Relaxed structures from a DFT study of the reaction TiCpCl3* → TiCl3* + (Cp)* on Al-terminated Al3Ti(110) precovered with 2.9 CH3CH(CH2)CH3 per nm²

They can include metastable forms and reference structures, such as a clean host or a free molecule. Learned potentials proposed many of the starting structures, and made any amorphous part.

A slab (Al66C16H36Ti18), relaxed in rev-vdW-DF2 with the first 48 atoms held:
136
Lattice="10.842 0 0 -2.7105 12.9145 0 0 0 27.5" pbc="T T F"
Al 1.355 2.152 6
Al 4.066 2.152 6
Al 6.776 2.152 6
Al 9.487 2.152 6
Al -1.355 6.457 6
Al 1.355 6.457 6
Al 4.066 6.457 6
Al 6.776 6.457 6
Al -1.355 10.762 6
Al 1.355 10.762 6
Al 4.066 10.762 6
Al 6.776 10.762 6
Al 0 0 7.355
Ti 2.711 0 7.355
Al 5.421 0 7.355
Ti 8.132 0 7.355
Ti 0 4.305 7.355
Al 2.71 4.305 7.355
Ti 5.421 4.305 7.355
Al 8.132 4.305 7.355
Al 0 8.61 7.355
Ti 2.711 8.61 7.355
Al 5.421 8.61 7.355
Ti 8.131 8.61 7.355
Al 1.355 2.152 8.71
Al 4.066 2.152 8.71
Al 6.776 2.152 8.71
Al 9.487 2.152 8.71
Al -1.355 6.457 8.71
Al 1.355 6.457 8.71
Al 4.066 6.457 8.71
Al 6.776 6.457 8.71
Al -1.355 10.762 8.71
Al 1.355 10.762 8.71
Al 4.066 10.762 8.71
Al 6.776 10.762 8.71
Ti 0 0 10.066
Al 2.711 0 10.066
Ti 5.421 0 10.066
Al 8.132 0 10.066
Al 0 4.305 10.066
Ti 2.71 4.305 10.066
Al 5.421 4.305 10.066
Ti 8.132 4.305 10.066
Ti 0 8.61 10.066
Al 2.711 8.61 10.066
Ti 5.421 8.61 10.066
Al 8.131 8.61 10.066
Al 1.357 2.15 11.324
Al 6.779 2.155 11.326
Al 1.371 6.455 11.369
Al 4.081 6.459 11.4
Al 6.788 6.453 11.358
Al -1.369 10.757 11.358
Al 4.057 10.768 11.374
Al 6.766 10.766 11.406
Al 4.07 2.143 11.503
Al 9.486 2.166 11.496
Al -1.343 6.465 11.489
Al 1.337 10.744 11.493
Ti 0.05 4.328 12.745
Ti 8.1 0.005 12.76
Ti 5.456 4.316 12.753
Ti 2.729 8.601 12.75
Ti 8.117 8.617 12.758
Ti -0.042 12.894 12.754
Al 5.42 8.626 12.948
Al 10.799 0.041 12.965
Al 2.757 4.289 12.966
Al 8.188 4.324 12.983
Al -0.004 8.604 12.962
Al 2.653 12.905 13.035
Al 1.367 2.156 13.912
Al 6.781 2.156 13.919
Al 1.394 6.462 14.001
Al 4.079 6.47 14.047
Al 6.763 6.489 13.975
Al -1.408 10.776 13.981
Al 4.07 10.755 14.006
Al 6.754 10.768 14.058
Al 1.34 10.758 14.344
Al 9.489 2.127 14.363
Al 4.072 2.211 14.372
Al -1.326 6.417 14.38
H 5.562 4.41 16.173
H 8.092 12.787 16.225
H 2.93 4.567 16.252
H 0.026 9.73 16.281
C 1.012 10.236 16.28
H 5.471 12.894 16.314
C 4.077 1.993 16.396
C 9.607 2.431 16.373
C 9.176 6.357 16.378
H -0.312 3.018 16.524
H 8.299 5.685 16.47
H 1.746 9.449 16.536
H 4.91 1.288 16.571
H 3.157 1.429 16.634
H 8.774 3.129 16.584
H 0.967 7.266 16.583
H 8.821 7.356 16.7
H 3.001 12.081 16.726
H -0.047 5.003 16.841
H 0.494 12.221 16.961
C -0.041 0.357 17.218
C 5.514 3.948 17.174
C 8.284 0.467 17.299
H 0.9 0.925 17.312
H 6.386 3.28 17.274
C 2.998 4.119 17.26
C -0.549 5.867 17.314
C 1.039 11.337 17.345
H 7.404 1.116 17.44
C 9.581 1.268 17.374
C 4.203 3.183 17.356
H 2.054 3.579 17.447
C 0.503 6.949 17.535
C 2.48 11.751 17.64
H 5.618 4.752 17.921
H 3.068 4.941 17.989
H 0.049 7.847 17.984
H 8.099 12.476 17.98
H 3.043 10.895 18.05
H 5.538 12.595 18.069
H 1.31 6.601 18.198
H 9.635 1.712 18.39
H 4.21 2.768 18.386
H -0.711 10.611 18.436
H 2.53 12.572 18.372
H 8.987 4.592 18.52
C 0.335 10.894 18.633
C -1.117 5.397 18.659
H 0.844 10.02 19.073
H 9.22 6.231 19.175
H -0.321 5.02 19.321
H 0.334 11.7 19.385
